Crystal; Case; Method; Remark; Result
wurtzite Al0.75Sc0.25N alloyed with Mg and Hf at 4.17% and 4.17% of the cation sites, respectively; unstressed single-domain crystal, disorder represented by a single Al32Sc12Hf2Mg2N48 quasirandom cell; HSE; not checked against measurements; "elastic stiffness coefficient c11 (Voigt notation) 315 GPa; elastic stiffness coefficient c12 (Voigt notation) 146 GPa; elastic stiffness coefficient c13 (Voigt notation) 131 GPa; elastic stiffness coefficient c33 (Voigt notation) 223 GPa; elastic stiffness coefficient c44 (Voigt notation) 103 GPa"
wurtzite GaN alloyed with Be and Ti at 8.33% and 8.33% of the cation sites, respectively; unstressed single-domain crystal, disorder represented by a single Ga40Be4Ti4N48 quasirandom cell; r²SCAN+rVV10; not checked against measurements; "elastic stiffness coefficient c11 (Voigt notation) 348 GPa; elastic stiffness coefficient c12 (Voigt notation) 136 GPa; elastic stiffness coefficient c13 (Voigt notation) 105 GPa; elastic stiffness coefficient c33 (Voigt notation) 369 GPa; elastic stiffness coefficient c44 (Voigt notation) 92 GPa"
polar orthorhombic (Pca21) HfO2 with Tb on 12.5% of the cation sites and compensating vacancies on 3.12% of the O sites; stress-free, one quasi-random Hf28Tb4O62 cell, single domain, axis 1 the long one and 3 along the polarization as counted from fluorite; r²SCAN; not checked against measurements; "elastic stiffness coefficient c11 (Voigt notation) 332 GPa; elastic stiffness coefficient c22 (Voigt notation) 379 GPa; elastic stiffness coefficient c33 (Voigt notation) 384 GPa; elastic stiffness coefficient c23 (Voigt notation) 131 GPa; elastic stiffness coefficient c13 (Voigt notation) 109 GPa; elastic stiffness coefficient c12 (Voigt notation) 140 GPa"
Al,Si-codoped polar orthorhombic (Pca2_1) Hf0.5Zr0.5O2 with Al on 12.5% and Si on 6.25% of the cation sites and compensating vacancies on 3.12% of the O sites; fully relaxed, one Hf13Zr13Al4Si2O62 special quasirandom structure (SQS), single-domain, x_1 along the long axis and x_3 along P, with P referenced to fluorite; GGA-PBEsol; not checked against measurements; "elastic stiffness coefficient c11 (Voigt notation) 199 GPa; elastic stiffness coefficient c22 (Voigt notation) 324 GPa; elastic stiffness coefficient c33 (Voigt notation) 325 GPa; elastic stiffness coefficient c23 (Voigt notation) 111 GPa; elastic stiffness coefficient c13 (Voigt notation) 57 GPa; elastic stiffness coefficient c12 (Voigt notation) 90 GPa"
cation–anion codoped Pca2₁ HfO2 (V on 3.12% of cation sites, N on 1.56% of anion sites); fully relaxed, one Hf31VO63N special quasirandom structure (SQS), single-domain, x_1 along the long axis and x_3 along P, with P referenced to fluorite; HSE; not checked against measurements; "elastic stiffness coefficient c11 (Voigt notation) 339 GPa; elastic stiffness coefficient c22 (Voigt notation) 409 GPa; elastic stiffness coefficient c33 (Voigt notation) 406 GPa; elastic stiffness coefficient c23 (Voigt notation) 129 GPa; elastic stiffness coefficient c13 (Voigt notation) 93 GPa; elastic stiffness coefficient c12 (Voigt notation) 127 GPa"
wurtzite-structure GaN with an overall cation-site Sc fraction of 25% and the dopants filling adjacent cation layers along c in turn; relaxed lattice, Ga36Sc12N48 simulation cell, single ferroelectric domain; GGA-PBEsol; not checked against measurements; "elastic stiffness coefficient c11 (Voigt notation) 297 GPa; elastic stiffness coefficient c12 (Voigt notation) 117 GPa; elastic stiffness coefficient c13 (Voigt notation) 104 GPa; elastic stiffness coefficient c33 (Voigt notation) 304 GPa; elastic stiffness coefficient c44 (Voigt notation) 50 GPa"
Gd- and Nb-codoped o-HfO2 (Pca2₁), Gd at 12.5% and Nb at 12.5% of the cation sublattice; fully relaxed, one Hf24Gd4Nb4O64 special quasirandom structure (SQS), single-domain, x_1 along the long axis and x_3 along P, with P referenced to fluorite; GGA-PBEsol; not checked against measurements; "elastic stiffness coefficient c11 (Voigt notation) 334 GPa; elastic stiffness coefficient c22 (Voigt notation) 368 GPa; elastic stiffness coefficient c33 (Voigt notation) 349 GPa; elastic stiffness coefficient c23 (Voigt notation) 123 GPa; elastic stiffness coefficient c13 (Voigt notation) 102 GPa; elastic stiffness coefficient c12 (Voigt notation) 133 GPa"
wurtzite AlN alloyed with Zn and Ti at 16.7% and 16.7% of the cation sites, respectively; (0001)-oriented film at -1% biaxial strain, single Al32Zn8Ti8N48 special quasirandom structure, monodomain; r²SCAN; not checked against measurements; "elastic stiffness coefficient c11 (Voigt notation) 352 GPa; elastic stiffness coefficient c12 (Voigt notation) 151 GPa; elastic stiffness coefficient c13 (Voigt notation) 122 GPa; elastic stiffness coefficient c33 (Voigt notation) 325 GPa; elastic stiffness coefficient c44 (Voigt notation) 93 GPa"